Calculated properties

| Formula | Space group | Case | lab value | Theory | Remark | Result |
|---|---|---|---|---|---|---|
| In7N6As | P1 | neutral N vacancy (site 3 of 6), 28-atom cell | - | r2SCAN meta-GGA | - | density of states within about 0.4 eV of the Fermi level 0.141 states/eV per atom |
| A15 Ta3Sn | - | antimony-for-tantalum substitution, 1 in 24 | - | v2-sregTM | - | density of states within about 0.4 eV of the Fermi level 0.780 states/eV per atom |
| TiCu7Al5 | No. 5 | zinc-for-aluminum substitution (next to 6 Cu), 1 in 10 | - | DFT (PBEsol) | - | density of states within about 0.4 eV of the Fermi level 0.387 states/eV per atom |
| LaYPd6 | P4/mmm | neutral Y vacancy, 32-atom cell | - | mTASK | - | density of states within about 0.4 eV of the Fermi level 0.543 states/eV per atom |
| Sc4RuAg3 | P4/mmm | neutral Ag vacancy (next to 5 Ag, 1 Ru and 8 Sc), 32-atom cell | - | DFT (PBEsol) | - | density of states within about 0.4 eV of the Fermi level 0.846 states/eV per atom |
| La2ZnN2 | I4/mmm | P substituting for N, 1 in 10 | - | DFT-LDA | - | density of states within about 0.4 eV of the Fermi level 0.311 states/eV per atom |
| Ir2Pt | P-3m1 | Ag substituting for Pt, 1 in 9 | - | HSE06 hybrid DFT | - | density of states within about 0.4 eV of the Fermi level 0.788 states/eV per atom |
| Nb5Ga4 | No. 193 | indium-for-gallium substitution (9-fold site), 1 in 16 | - | r²SCAN+SOC | - | density of states within about 0.4 eV of the Fermi level 0.455 states/eV per atom |
| Ca2Pt3Sn | No. 166 | gold-for-platinum substitution, 1 in 12 | - | DFT (PBEsol) | - | density of states within about 0.4 eV of the Fermi level 0.448 states/eV per atom |
| Cs2Fe4SbP3 | Amm2 | - | - | r2SCAN meta-GGA | - | density of states within about 0.4 eV of the Fermi level 0.864 states/eV per atom |
| Fe14AlSi | No. 123 | neutral iron vacancy defect (site 5 of 5), 32-atom cell | - | r²SCAN+rVV10 | - | density of states within about 0.4 eV of the Fermi level 0.610 states/eV per atom; spin polarisation near the Fermi level -41.03 %; net spin moment of the cell 68.66 μB; largest spin moment on one atom 2.934 μB |
| Ba6Os2N6O | No. 148 | neutral osmium vacancy defect, 30-atom cell | - | r2SCAN meta-GGA | doubtful | density of states within about 0.4 eV of the Fermi level 0.405 states/eV per atom; spin polarisation near the Fermi level 64.53 %; net spin moment of the cell 2 μB |
| cubic perovskite strontium ferrate(IV) | - | - | ordered moment 2.7 μB (cubic perovskite, for Fe, 77 K, stoichiometric, helical order) | r²SCAN+rVV10 | - | density of states within about 0.4 eV of the Fermi level 0.163 states/eV per atom; spin polarisation near the Fermi level 11.22 %; largest spin moment on one atom 3.291 μB |
| La2Pt3GaSi4 | No. 21 | strontium-for-lanthanum substitution, 1 in 6 | - | HISS | - | density of states within about 0.4 eV of the Fermi level 0.262 states/eV per atom |
| Ti5Rh3 | No. 193 | molybdenum-for-titanium substitution (8-fold site), 1 in 20 | - | r2SCAN meta-GGA | - | density of states within about 0.4 eV of the Fermi level 1.038 states/eV per atom |
| Y2SnN | No. 194 | carbon-for-nitrogen substitution, 1 in 8 | - | HSE06 hybrid DFT | - | density of states within about 0.4 eV of the Fermi level 0.293 states/eV per atom |
| Mg5Pt20Zn13Sn2 | No. 79 | close pair | - | r2SCAN meta-GGA | - | density of states within about 0.4 eV of the Fermi level 0.216 states/eV per atom |
| Rh4Cu3Ag2 | No. 44 | - | - | r2SCAN meta-GGA | - | density of states within about 0.4 eV of the Fermi level 1.099 states/eV per atom; energy of mixing from Rh4Cu5 and Rh4Ag5 in the I4/mmm structure 33.40 meV/atom |
| AgCu2GaS4 | No. 31 | - | - | BEEF-vdW | - | density of states within about 0.4 eV of the Fermi level 0.675 states/eV per atom |
| Ba3Ir4In4 | I-42m | neutral N interstitial, 33-atom cell | - | DFT (PBEsol) | - | density of states within about 0.4 eV of the Fermi level 0.648 states/eV per atom |
| Sc6GeTe4S | No. 12 | - | - | r²SCAN+SOC | - | density of states within about 0.4 eV of the Fermi level 0.545 states/eV per atom |
| LaMnSiN | No. 129 | zinc-for-manganese substitution, 1 in 8 | - | HSE06 hybrid DFT | - | density of states within about 0.4 eV of the Fermi level 0.288 states/eV per atom; spin polarisation near the Fermi level -27.67 %; net spin moment of the cell 24.44 μB; largest spin moment on one atom 3.599 μB |
| BaMg6Ga4 | No. 187 | neutral magnesium vacancy defect (12-fold site), 33-atom cell | - | r2SCAN meta-GGA | - | density of states within about 0.4 eV of the Fermi level 0.304 states/eV per atom |
| ScPd5Te | No. 123 | - | - | r2SCAN meta-GGA | - | density of states within about 0.4 eV of the Fermi level 0.356 states/eV per atom |
| 4H-niobium diselenide | No. 187 | rhodium-for-niobium substitution (site 2 of 3), 1 in 12 | - | GFN1-xTB (tight binding) | - | density of states within about 0.4 eV of the Fermi level 0.905 states/eV per atom |
| Sn2Si9C | No. 156 | - | - | HSEsol | - | density of states within about 0.4 eV of the Fermi level 0.125 states/eV per atom |
| β-tungsten monoboride | - | - | - | r²SCAN+SOC | - | density of states within about 0.4 eV of the Fermi level 0.357 states/eV per atom |
| MnGa5 | No. 140 | indium-for-gallium substitution (9-fold site), 1 in 20 | - | HSE06 hybrid DFT | - | density of states within about 0.4 eV of the Fermi level 0.356 states/eV per atom; spin polarisation near the Fermi level -36.47 %; net spin moment of the cell 12.25 μB; largest spin moment on one atom 3.510 μB |
| Mg2AuAg | No. 225 | calcium-for-magnesium substitution, 1 in 16 | - | HSE06 hybrid DFT | - | density of states within about 0.4 eV of the Fermi level 0.248 states/eV per atom |
| Ti2AlC MAX phase | P63/mmc | Ge substituting for C, 1 in 8 | - | SOGGA | - | density of states within about 0.4 eV of the Fermi level 0.438 states/eV per atom |
| IrNi5CuAu | No. 71 | - | - | v2-sregTM | doubtful | density of states within about 0.4 eV of the Fermi level 1.185 states/eV per atom; spin polarisation near the Fermi level -30.52 %; largest spin moment on one atom 0.490 μB |
| Ca8Sb5Te | No. 82 | lead-for-antimony substitution (site 1 of 2), 1 in 10 | - | HSE06 hybrid DFT | doubtful: the average over energy may be far from the value at the Fermi level itself, and can even change the other way | density of states within about 0.4 eV of the Fermi level 0.287 states/eV per atom |